Computed values

Yb2O2S (P-3m1), at 6 GPa; GGA-PBEsol (remark: 4f levels left out); m_h* (harmonic average over directions): 0.858 m0
Ca2AgCuS2F2 (P-4m2); optB88-vdW (remark: doubtful); m_h* (harmonic average over directions): 0.964 m0
monoclinic BaPbHgO2Cl2 (#8), in the BaPbHgO2Br2 lattice; HLE17 (remark: doubtful); m_h* (harmonic average over directions): 3.121 m0
monoclinic Li2PbGeS3Se (#9); r²SCAN (remark: doubtful); m_h* (harmonic average over directions): 0.601 m0
tetragonal SrTiO3 (#87), biaxial ε_∥ = +2%, (001) plane; LAK; m_h* (harmonic average over directions): 2.309 m0
triclinic C10H4O2Se4 (#2), in the C10H4O2S4 lattice; r²SCAN+D3(BJ); m_h* (harmonic average over directions): 1.823 m0
monoclinic InGaAl8As4P6 (#6), biaxial ε_∥ = -1.5%, (001) plane; WC; m_h* (harmonic average over directions): 0.289 m0
CsKCd2As2 (P3m1); MVS; m_h* (harmonic average over directions): 0.242 m0
C30H36Br2N2O4 (P-1); r²SCAN+D4; m_h* (harmonic average over directions): 3.389 m0
wolframite InTaO4, biaxial ε_∥ = -2%, (010) plane; r²SCAN (remark: doubtful); m_h* (harmonic average over directions): 2.087 m0
monoclinic LiNb13O33 (#12), +0.75% shear deformation between [100] and [010]; r²SCAN (remark: doubtful: the cells may differ in a second way, such as a distortion that only some of them made, so their differences needn't come from the stated change); m_h* (harmonic average over directions): 7.738 m0; ΔE vs. the undeformed cell: -0.002 meV/atom
tetragonal ScPb2TaO6 (#123), under an applied pressure of 16 GPa; revTPSS (remark: doubtful); m_h* (harmonic average over directions): 0.422 m0